Calculated properties

dissociation of gas-phase RuI3⁺ into RuI2⁺ and I; ωB97M-V//ωB97X-D3(BJ) (remark: not checked against measurements; includes a large, rough spin-orbit shift; a ground state's spin is unsure); ΔE of dissociation at 0 K 1.72 eV
silicon (100) surface in the 2×1 reconstruction with one hydrogen atom bonded to each dimer atom, C atom (in C7H7O; bonded to H and 2 C; one of 5 alike) of reacted benzaldehyde (turned into C7H7O (with H from the slab, on Si)), coverage 0.85 per nm²; HSE06 ΔSCF on r²SCAN+rVV10 geometries (remark: not checked against measurements; other products may be lower); core-level C 1s binding-energy shift (relative to C bonded to H and 2 C in gaseous benzaldehyde, 1.39 and 1.39 Å from its heavy neighbours) -1.71 eV
substrate-free HfO2 film 6 cation layers thick, cut parallel to the (101) plane of the tetragonal P42/nmc crystal, indexed on a 3.6 × 3.6 × 5.2 Å cell, bare, doped with 1 Ce for Hf per 45 Å² cell, dopants in the outermost cation layer; PBEsol on r²SCAN+rVV10 geometries (remark: not checked against measurements; the doped film is only metastable); solution energy (taking up fluorite CeO2 and giving off monoclinic HfO2) -0.768 eV per Ce; dopant-induced shift in the vacuum-level step ΔE_vac (dopant side minus far side) -0.41 eV
H-capped, bilayer-stepped (0001) surface of the 4H polytype of SiC, band of the Si-H stretch of SiH bonded to three C (one mode per cell) at the reacting site before the step H* + H* → H2(g) (at an atom of a step's edge and the lower terrace's nearest (C-H and Si-H); with very narrow terraces), 2.6 nm² cell; r²SCAN+rVV10 (remark: not checked against measurements); integrated IR absorption intensity per cell, polarised along the surface normal 14 km/mol
tetragonal MoSi2 (molybdenum disilicide) [I4/mmm], Zn impurity, rich limits set by the pure elements or spontaneous vacancies, ignoring other compounds; DFT-r2SCAN (remark: not checked against measurements; may not be converged with the cell's size; this route is in doubt); equilibrium E_a for interstitial diffusion from the ground-state site, Mo-rich 6.85 eV; equilibrium E_a for interstitial diffusion from the ground-state site, Si-rich 6.15 eV
amorphous Ga-Zn oxide (Ga:Zn = 5:1), O atom (bonded to 3 Ga at 1.83 to 1.90 Å), defect-free, quenched sample 1; r²SCAN with semicore states (remark: such values missed their lab check; a learned potential made the glass); ¹⁷O quadrupolar coupling constant C_Q 6.68 MHz
third transition state in the aqueous cleavage of the Si-O bond of SiF2-O in the ring SiF2O(SiH2O)4 (a cluster model of SiO2) by HF with H3O⁺, 3 further explicit waters, etchant at 1 mol/L, its parts already together, associative path; at this point: Si-O breaks; ωB97M-V/SMD//B3LYP-D4; WBI of the Si–O bond to the leaving group 0.24; IAO charge on the central Si atom 2.07 e; q_IAO(leaving O) -0.86 e
missing O atom near the interface of amorphous HfO2 with amorphous In2O3, 6.5 Å into the amorphous In2O3 from interface 1, at a site bonded to 4 In; DFT-HSE06 (remark: one site in one model); total spin magnetic moment (q = 0) 0.00 μB; smallest In-In interatomic distance across the vacant site (charge state 0) 3.38 angstrom
amorphous Ga-Zn-O with Ga:Zn = 1:5, metal with a share of the trapped electrons at an O vacancy holding one H (charge -1; with two electrons trapped on metals); LAK ΔSCF on r²SCAN geometries (remark: not checked against measurements; a learned potential made the glass; some sites may ionize in a larger cell; most sites are probably less stable than at charge +1); Zn 2p ΔBE spread (1σ over the 9 selected sites that are Zn) 0.37 eV
Si0.5Ge0.5(100), with OH on each dimer's Si and H on its Ge, on alternate sides of the row, reaction O-H* + SiMe3(NMe2) → O-SiMe3* + HNMe2 (first ligand exchange), 1.22 nm² cell; RPBE//r²SCAN+rVV10 (remark: r2SCAN+rVV10 missed its lab check on barriers; one random arrangement of the alloy); activation barrier from the adsorbed state 0.73 eV; energy of the transition state above the separated reactants 0.71 eV; reverse reaction barrier relative to the adsorbed product state 1.25 eV
otherwise H-covered Ge(110), reaction Br* + H* → HBr(g) (recombinative desorption) at two bonded surface atoms (Ge-Br and Ge-H), 1.36 nm² cell; HSE06-D3(BJ)//r²SCAN+rVV10 with a CCSD(T) cluster correction (remark: r2SCAN+rVV10 missed its lab check on barriers); activation energy barrier (E_a) 2.14 eV; reverse reaction barrier relative to the adsorbed product state 0.13 eV; maximum uphill energy along the full pathway through desorption, from any state to any later one 2.34 eV
layered hexagonal GaN co-doped with 8.33 cat% Mg and 8.33 cat% Si, held flat, stress-free, one quasi-random Ga40Mg4Si4N48 cell; DFT (LDA) (remark: not checked against measurements); unit-cell parameter a 3.287 angstrom; cell parameter c 4.559 angstrom
H2O adsorbate on Si–CH3-functionalized α-cristobalite SiO2(101) (Si–CH3: 4.9 nm⁻²), coverage 0.61 per nm², intact; HSE06-D3//r²SCAN+rVV10 (remark: not checked against measurements); E_slab+ads − E_slab − E_ads,free -0.33 eV
the aqueous cleavage of the Si-Br bond of Si(SiH3)3-Br (a cluster model of silicon after a halogen's etch) by HF, 1 further explicit water, etchant at 1 mol/L, associative path; DLPNO-CCSD(T)/CBS//B3LYP-D4 plus ωB97M-V/SMD solvation (remark: this method missed its lab check; no saddle was found, so a constrained structure stands in for it); ΔG of TS2 vs. separated reactants (Si–Br cleavage, 25 °C) 95.6 kJ/mol
unpassivated a-Al2O3 slab without adsorbates, reaction MoCl5 → MoCl4* + Cl*, 1.11 nm² cell; HSE06-D3(BJ)//r²SCAN+rVV10 (remark: not checked against measurements; one patch of a glass that a learned potential made); energy change of reaction from isolated reactants to adsorbed products -3.33 eV
polar orthorhombic (Pca21) Hf0.5Zr0.5O2 with Zn on 3.12% of the cation sites and compensating vacancies on 1.56% of the O sites, stress-free, one quasi-random Zr16Hf15ZnO63 cell, single domain, axis 1 the long one and 3 along the polarization as counted from fluorite; DFT-PBEsol (remark: not checked against measurements); piezoelectric tensor element e33 -1.31 C/m²; piezoelectric tensor element e31 -1.48 C/m²; piezoelectric tensor element e32 -1.59 C/m²; piezoelectric tensor element e15 -0.21 C/m²; piezoelectric tensor element e24 0.69 C/m²
one Cu atom on a free-standing trigonal-prismatic (1H) WSe2 monolayer missing one Se atom from its upper face; RPBE on r²SCAN+rVV10 geometries (remark: the same calculation in r2SCAN+rVV10 missed its lab check); binding energy at the global-minimum site with respect to the free atom, positive if bound 2.17 eV; energy change from an adatom on the pristine sheet to the most stable site -1.72 eV
the aqueous cleavage of the Si-O bond of SiH(OH)2-OSiH3 (a cluster model of hydrogen silsesquioxane) by water (helped by H3PO4), 3 further explicit waters, etchant at 1 mol/L, associative path; PBE0-D3(BJ)/SMD//B3LYP-D4 (remark: this method missed its lab check); Gibbs free energy barrier at 25 °C (largest rise from the reactants or any preceding minimum) 74.9 kJ/mol; lg(k/s⁻¹) per bond from Eyring theory at 25 °C and c(etchant) = 1 mol/L -0.3
reaction NiCp2* → Ni(cyclo[CCHCHCHCH])(Cp)* + H* on Ni/Si-terminated NiSi(111); RPBE//rev-vdW-DF2 (remark: this method puts whole depositions too far uphill); energy change of the surface reaction, each species adsorbed on its own -1.19 eV
Te-alloyed polar Pca2₁ Hf0.5Zr0.5O2 with Te on 3.12% of cation sites, stress-free, one quasi-random Zr16Hf15TeO64 cell, uniform polarization reversal with the polar and spacer layers swapping roles; r²SCAN+rVV10; average anion displacement during polarization switching, measured against the cations 0.567 angstrom; path-averaged Z* per anion -1.92 e
cubic Ru (ruthenium) [Fm-3m], Ni solute atom at an Ru lattice site, coherent TB on (111),; PBEsol on r²SCAN geometries (remark: not checked against measurements); ΔE_seg (site adjacent to the fault plane, nearest position, negative = segregation favored) 0.067 eV; E_seg at the most stable site near the fault, negative for binding -0.062 eV
amorphous In-Ga-Zn oxide (In:Ga:Zn = 1:1:4), In atom (with a share of the trapped electrons; neighbours O at 2.21, 2.26, 2.31 and 2.65 Å; nearest metal Zn at 2.97 Å; 2.1 Å from the defect) at an O vacancy holding one H (charge -1; as H on metal; the missing O was bonded to 1 In, 1 Ga and 1 Zn; nearest metals Ga at 2.0 Å, In at 2.1 Å, Zn at 2.4 Å, In at 3.2 Å and Zn at 3.5 Å); DFT-r2SCAN (remark: not checked against measurements; a learned potential made the glass; it may ionize in a larger cell; metals trap two of the electrons, and in HSE06 such forms are almost never as stable as charge +1; without the cell's charged background, about 0.2 eV higher per unit of positive charge; with the core hole its sign may differ); initial-state In 1s core-level shift (CLS) from the mean In binding energy in the defect-free film 0.08 eV; change in the atom's initial-state In 1s binding energy on introducing the defect 0.06 eV
ligand dissociation step Rh(acac)2* → Rh(acac)* + acac* over Rh(211), acac: acetylacetonate; rev-vdW-DF2 (remark: this method missed its lab check); E_TS − E_IS, with the adsorbed reactant as initial state 0.42 eV
CNH2/Mo(111); r²SCAN+rVV10//rev-vdW-DF2 (remark: the same calculation in rev-vdW-DF2 missed its lab check); ΔE_f (vs. CH4(g), NH3(g), H2(g)) 0.65 eV